DFT results

crystal, space group, system, functional, remark, result
molybdenum (Mo), No. 229, "interstitial Br (Br_i), minimum-energy Br site, 5 Mo in the coordination shell, with Mo dislodged from host lattice sites", r2SCAN meta-GGA, -, closest Br-Mo contact 2.24 Å; Br–vacancy distance (vacancy on the nearest ideal Mo site) 1.36 Å
Si-O bond-breaking step for hydridosilsesquioxane (cluster model SiH3-OSiH3) reacting with F⁻ in water, -, "microsolvated by 3 extra waters, 1 mol/L etchant, associative route", r2SCAN-D4/SMD//B3LYP-D4, "this method missed its lab check; rough, as its top isn't a saddle", Gibbs free energy barrier at 25 °C (largest rise from the reactants or any preceding minimum) 61.4 kJ/mol; log10 of the pseudo-first-order Eyring rate constant per bond in s⁻¹ at 25 °C and 1 mol/L etchant 2.0